Compound  Case  Functional  Remark  Segregation energy from the same sort of site in bulk CoSi2 (negative if bound) at the most stable site [eV]
Σ3 (112)[1-10] symmetric tilt grain boundary in fluorite CoSi2 with Cl at the Co site  0.96 solute atoms/nm²  RPBE  not checked against measurements  -0.41